Crystal	Space group	Functional	Real dielectric function ε_1(633 nm)	Imaginary part of the dielectric constant at a wavelength of 633 nm
Sr2ScIr4Ge3	P-4m2	r²SCAN	4.7	14
SrIr6In6	Immm	r²SCAN	-2.3	17
Y2Zn	I4/mmm	r²SCAN	-1.4	14
LaAuZn	P6_3/mmc	r²SCAN	-11	11
MgAu5Ge	P4/mmm	r²SCAN	-19	12
Ba4SrIn5Sn	P-6m2	r²SCAN	-1.7	22
Zn12InGa7	R-3m	r²SCAN	-46	27
Fe2Ni	P-3m1	r²SCAN	-3.8	22
Hf6Os7Al16	Fm-3m	r²SCAN	-0.02	16
Pt8ZnB2	C2/m	r²SCAN	-6.3	20
Pd3Cu2Au3	Pmmm	r²SCAN	-8.1	16
ScAuIn	P-62c	r²SCAN	0.44	26